Simulation summary

[HSE06-D3(BJ)//r2SCAN+rVV10 with a ωB97M-V cluster correction] hydrogen-passivated Si(100)-2×1 surface with one H bonded to each dimer Si atom, reaction Si-H* + SiH4 → Si-SiH3* + H2 (ligand exchange on a hydrogen-ended surface), periodic cell with a 1.18 nm² cross section (remark: not checked against measurements): adsorption energy prior to reaction (negative values indicate binding) = -0.28 eV, reaction energy after byproduct desorption, relative to the separated reactants = -0.12 eV, pre-desorption reaction energy E_rxn (vs. separated reactants) = -0.15 eV, energy cost of releasing the product molecule from the surface into the gas phase = 0.04 eV
[ωB97M-V//r2SCAN+rVV10] α-cristobalite SiO2(101) with 4.9 × 10¹⁴ NH2 groups per cm², reaction N-H* + SiMe3(NMe2) → N-SiMe3* + HNMe2 (first ligand exchange), 1.63 nm² slab cell (remark: not checked against measurements; the surface is metastable, as it has a lower form): adsorption energy prior to reaction, negative for binding = -0.66 eV, net reaction energy including product desorption, from separated reactants to separated products = -0.45 eV, pre-desorption reaction energy, from separated reactants to adsorbed products = -0.88 eV, E_des (product) = 0.43 eV
[HSE06-D3(BJ)//r2SCAN+rVV10] β-Si3N4(0001) passivated by 6.0 NH2 and 6.0 NH per nm², etch step (*N)2(*NH)SiF + HF(g) → (*N)(*NH)SiF2 + *NH (HF breaking the Si-N back bond (to *N), with a neighbouring group of the surface as the proton's relay), lateral cell area of 1.50 nm² (remark: not checked against measurements): pre-reaction adsorption energy, negative for a bound state = -0.71 eV, reaction energy from the separated reactants to the product = 0.20 eV, reaction energy relative to the separated reactants, at the most favorable site found = -0.13 eV
[rev-vdW-DF2//r2SCAN+rVV10] clean Si(001) 2×1, reaction PH3(g) → PH2* + H* (dissociative adsorption) at neighbouring atoms of two dimers in one row (bare Ge and bare Ge), 2.36 nm² slab cell (remark: not checked against measurements; the adsorbed state is at another site): adsorption energy prior to reaction, negative for binding = -1.12 eV
[HSE06-D3(BJ)//r2SCAN+rVV10 with a CCSD(T) cluster correction] hydrogen-covered germanium (111) surface, reaction SiCl4(g) + H* → SiCl3* + HCl(g) (exchange with a surface group; the two bonds swap partners) at a surface Ge atom, 1.25 nm² slab cell (remark: not checked against measurements): adsorption energy prior to reaction, negative for binding = -0.35 eV, net reaction energy including product desorption, from separated reactants to separated products = 0.19 eV, pre-desorption reaction energy, from separated reactants to adsorbed products = -0.02 eV, E_des (product) = 0.21 eV
[RPBE//r2SCAN+rVV10] GaN (10-10) surface, otherwise clean, reaction H2(g) + CH3* → H* + CH4(g) (exchange with a surface group; the molecule's H atom bonds to the surface group's C atom, and the rest of the molecule stays on the surface) at a surface Ga atom, H* on an N next to the site, 1.32 nm² cell (remark: not checked against measurements): adsorption energy prior to reaction, negative for binding = 0.06 eV, net reaction energy including product desorption, from separated reactants to separated products = 0.15 eV, pre-desorption reaction energy, from separated reactants to adsorbed products = 0.26 eV, E_des (product) = -0.12 eV
[RPBE//r2SCAN+rVV10] otherwise H-covered 4H-SiC(0001) with bilayer steps, reaction C2H4(g) → C2H4* (addition to dangling bonds; one C atom bonds to each site) at an atom of a step's edge and a top atom bonded to it (bare C and bare Si), 2.62 nm² cell (remark: not checked against measurements): adsorption energy prior to reaction, negative for binding = 0.01 eV, reaction energy relative to the separated reactants = -1.66 eV
[RPBE//r2SCAN+rVV10] clean (10-10) surface of AlN, reaction SiH4(g) → SiH3* + H* (dissociative adsorption; SiH3 goes to the Al atom and H to the N atom) at two top atoms that surface each other across a trough (bare Al and bare N), 1.23 nm² slab cell (remark: not checked against measurements): adsorption energy prior to reaction, negative for binding = -0.03 eV, reaction energy relative to the separated reactants = -1.03 eV